First-principles data

(100) surface of molybdenum, initially bare, with 5.1 fluorine atoms added per square nanometer, recoil ejection of MoF from the surface, kick along the outward normal to the group MoF as a whole with ligands that it shared with its neighbours, which has 9 Mo-Mo and 1 F-Mo bonds to the surface and whose Mo lies 1.48 Å below the highest atom, 0.79 nm² cell at 0 K / RPBE on r2SCAN geometries (remark: the same calculation in r2SCAN missed its lab check on differences between elements' cohesive energies) / unrelaxed binding energy of MoF (cost of removal as a neutral unit, all atoms fixed) 6.46 eV
bixbyite yttrium oxide, V_Y-Si_Y, charge -1, spin 1/2, on the Y site with 6 O at a mean 2.28 Å and the Y site with 6 O at a mean 2.28 Å, about C1 symmetry, nucleus: Y with 6 O at 2.20 to 2.55 Å, 2.21 Å from the atom with the most spin / HSE06 hybrid DFT (remark: this charge is never the stable one; the isotropic part lacks core polarization) / A_iso(⁸⁹Y) 8.31 MHz / ⁸⁹Y uniaxial hyperfine constant (A∥ − a_iso)/2 -0.31 MHz
diamond cubic Si (Fd-3m), C on Si's site next to interstitial N, net spin 0 μB at charge +1 and 1 μB at charge 0 / HISS / mass-weighted displacement ΔQ between charge states +1 and 0 1.70 amu^½ Å / max. atomic displacement, +1/0 0.29 Å
surface-hydroxylated anatase TiO2(001) (4.7 OH_t/nm²), Cl atom (bonded to Zr) of intact adsorbed ZrCl4, surface coverage 0.78 nm⁻² / r2SCAN+rVV10 (remark: the real surface's full reconstruction is left out) / Cl–Zr bond length 2.40 Å / z − z(top heavy atom of the adsorbate-free surface) 2.8 Å
gaseous IrBr4, name: iridium tetrabromide / binary-encounter-Bethe (BEB) theory on G0W0 levels//ωB97X-D3(BJ) (remark: not checked against measurements; a ground state's spin is unsure) / maximum total electron-impact ionization cross section 23.3 Å² / incident electron energy at maximum ionization cross section 62 eV
gaseous MoCpH(CO)2, name: dicarbonyl(cyclopentadienyl)hydridomolybdenum / binary-encounter-Bethe (BEB) theory on G0W0 levels//ωB97X-D3(BJ) (remark: not checked against measurements; a ground state's spin is unsure) / maximum total electron-impact ionization cross section 24.9 Å² / incident electron energy at maximum ionization cross section 75 eV
bare β-Mo2N(001), ordered monolayer of the thiol C4H10S (R-SH → RS* + ½ H2, R = butyl), areal density 5.54 nm⁻², 1-molecule supercell / r2SCAN+rVV10 on rev-vdW-DF2 geometries (remark: this kind of calculation missed its lab check; r2SCAN+rVV10's magnetism here may be an artefact; such changes were mostly too negative) / work function change upon coating -1.30 eV
hydroxylated alpha-phase Al2O3 (0001) with 15.3 × 10¹⁴ bridging OH groups per cm², Cl atom (in Cl3Ta; bonded to Ta) of the adsorbed product of the step O-H* + O-TaCl4* → (O)2TaCl3* + HCl (earlier: TaCl5 binds at O-H and loses Cl as HCl), surface coverage 0.73 nm⁻² / HSE06 ΔSCF on r2SCAN+rVV10 geometries (remark: its lab check passed, but had no case like this; the product may have lower forms) / Cl 2p3/2 binding energy (referenced to the vacuum level of the adsorbate-free surface, calibrated to one measured line) 203.28 eV